First-principles data

[PBE+D3(BJ)] MoPtS4 [P-6m2, no. 187], +0.8% uniaxial strain along [11-20]: average volume per atom = 17.9 Å³/atom
[hybrid DFT (HSE06)] FeSe [P63/mmc, no. 194], on the lattice of MnSe: net spin moment = 0.00 Bohr magnetons per atom
[DFT (PBEsol)] Zr4CoIr3Sb4 [P-43m, no. 215] (remark: doubtful): static dielectric constant κ = 23.4
[DFT (PBEsol)] BaH2GeO4 [I-42d]: E_form = -1.95 eV/atom
[PW91] SrIn2S4 [Cccm, no. 66], +4.5% shear strain between [010] and [100]: hole effective mass (harmonic mean over directions) = 0.875 m_0
[PET-OMat-S (machine-learned potential)] Ge2As2Te5 [P3m1] (remark: doubtful: it includes the strain energy of another functional's geometry): ΔE relative to the P-3m1 ordered structure (29% unlike pairs) = 8.789 meV per atom
[HSE06@PBE] ordered Sn0.125Si0.875 [P-43m, no. 215]: calculated bandgap = 0.73 eV
[RPBE+D3] ordered GaTe0.5Se0.5 [R3m, no. 160]: E_form = -0.48 eV/atom